PBEsol0 predicts that chalcopyrite CdSiAs2 (at 4 GPa) has a calculated band gap Eg of 2.2 eV. Measurements on CdSiAs2 (chalcopyrite, I-42d) at ambient pressure find a band gap of 1.55 eV.
v2-sregTM predicts that Fe7Co2Al3 (space group #12) has a calculated band gap Eg of 0.0 eV.